Computed values

Calculations on the Mg<sub>2</sub>B (0 1 0) surface in C2/m (9.4 Å film) with r²SCAN+rVV10 (remark: doubtful) yield a density of states within about 0.2 eV of the Fermi level of 0.334 states/eV per atom.

Calculations on In substituting for Ag in Ba4Rh2Ag in I-42d (1 in 4) with AM05 yield a density of states within about 0.4 eV of the Fermi level of 0.513 states/eV per atom.

Calculations on a neutral tantalum antisite on the platinum site in TaSn<sub>2</sub>Pt<sub>2</sub>Se<sub>10</sub> in P-3m1 (45-atom cell, from the pure elements) with r²SCAN (remark: doubtful: it includes the strain energy of another functional's geometry) yield a formation energy of -0.4 eV.

Calculations on SmPtSi in I4<sub>1</sub>md with r²SCAN yield a volume of 21 Å³/atom.

With SCAN, we obtain for Fe2As2SbP in C2/m (remark: doubtful: it includes the strain energy of another functional's geometry) an energy of mixing from FeAsP and FeAsSb in the P2/m structure of -10.58 meV/atom.

With HSE06, we obtain for Ti<sub>2</sub>GaC MAX phase a density of states within about 0.2 eV of the Fermi level of 0.264 states/eV per atom.

Calculations on a (110) thin film of NiFe (about 10 Å thick ({110} on the underlying cubic axes), with Mn for the outermost Fe) with HSE12s yield a calculated band gap of 0.0 eV.

Calculations on Ti<sub>2</sub>MoGa<sub>2</sub> in P4/mbm with r²SCAN yield a density of states within about 0.2 eV of the Fermi level of 0.608 states/eV per atom.

With r²SCAN+SOC, we obtain for a neutral Mg-on-Sn antisite in Mg2YSnN in P4/mmm (30-atom cell, from the pure elements) (remark: doubtful: it includes the strain energy of another functional's geometry) a formation energy of 2.4 eV.

With r²SCAN, we obtain for CoNi5S8 in F-43m a lattice constant a of 9.358 Å.

With r²SCAN+rVV10, we obtain for ordered MoAs<sub>0.5</sub>P<sub>0.5</sub> in P-6m2 a density of states within about 0.4 eV of the Fermi level of 0.420 states/eV per atom.

Calculations on copper replacing silver (next to 10 Ag and 2 Sn) in Ag<sub>5</sub>Sn in R32 (1 in 20) with r²SCAN+SOC (remark: doubtful: it includes the strain energy of another functional's geometry) yield a substitution energy of 0.4 eV.

With PBEsol, we obtain for LaTiAlGe<sub>2</sub> in I-4m2 an elastic constant C33 of 148.9 GPa, an elastic constant C44 of 44.94 GPa, a Poisson's ratio (Hill average) of 0.266, a longitudinal speed of sound in a polycrystal of 5.170 km/s, a transverse speed of sound in a polycrystal of 2.917 km/s and an elastic Debye temperature of 357.6 K.

With r²SCAN+rVV10, we obtain for the CoPdNi (1 0 0) surface in C2/m (10.6 Å film) (remark: doubtful: it includes the strain energy of another functional's geometry) a surface energy of 2.2 J/m2.

With OFR2, we obtain for neutral interstitial hydrogen in ZrTi<sub>2</sub>MoN<sub>2</sub> in P2/m (24-atom cell, from the pure elements) (remark: doubtful: it includes the strain energy of another functional's geometry) a formation energy of -0.4 eV.

With PBEsol+DMFT, we obtain for Ti<sub>3</sub>InAl<sub>2</sub> in P4/mmm a largest lasting moment of a d shell in the paramagnet of 0.329 μB and a largest instantaneous moment of a d shell of 1.667 μB.